According to r2SCAN, wurtzite-type AlN with magnesium substituted on 8.33% and silicon on 8.33% of the cation sites (film orientation (0001), -3% biaxial strain, single quasi-random Al40Mg4Si4N48 supercell, mono-domain) (remark: the same calculation in r2SCAN+rVV10 missed its lab check) has a clamped-film piezoelectric coefficient d33,f along the film normal of 2.10 pm/V.

At the transition-state theory on HSE06-D3(BJ)//r2SCAN+rVV10 level, the reaction PH3(g) → PH2* + H* (dissociative adsorption) at the two atoms of one dimer (bare Si and bare Si) on clean silicon (001) 2×1 surface with one tin atom in the nearest like top-layer site not bonded to the site (2.36 nm² slab cell) (remark: r2SCAN+rVV10 missed its lab check on barriers; the adsorbed state is at another site) shows a lg(k/s⁻¹), adsorbed state → TS, at 400 °C of 6.0, a lg(k/s⁻¹), adsorbed state → TS, at 600 °C of 7.5, a lg(k/s⁻¹), adsorbed state → TS, at 800 °C of 8.5 and a lg(k/s⁻¹), adsorbed state → TS, at 1000 °C of 9.1.

According to r2SCAN, H bound to the Al vacancy in AlNTi2 in P63/mmc, hexagonal (H coordinated by 3 Ti) (remark: not checked against measurements) has an Eb of interstitial H to the vacancy (no ZPE, Eb > 0 for attraction) of 1.21 eV and a binding energy Eb between the vacancy and the H interstitial (zero-point vibrations included, positive if binding is favourable) of 1.20 eV.

According to PBE0-D3(BJ), gaseous GeH3(iBu) has a d_Ge-H (central atom-ligand bond) of 1.531 angstrom, a d_Ge-C (central atom-ligand bond) of 1.955 angstrom, an intrinsic atomic orbital (IAO) charge of the central Ge atom of 0.47 e and a Q_Bader of the central Ge of 1.41 e.